| formula | space group | system | functional | average DOS within approximately ±0.2 eV of the Fermi level [states/eV per atom] |
|---|---|---|---|---|
| InAlNSb | P3m1 | - | GGA-PBE | 0.222 |
| HfTiGeSi3 | C2 | -0.5% uniaxial strain along [100] | r²SCAN | 0.322 |
| GaVC2 | P3m1 | - | RPBE | 0.281 |
| ThCr2Si2-type BaNi2As2 | - | +2.4% uniaxial strain along [110], other dimensions held | GGA-PBE | 0.739 |